1T-Lu₂CCl₂ was studied in G0W0 with spin-orbit coupling, where its calculated bandgap equals 1.85 eV.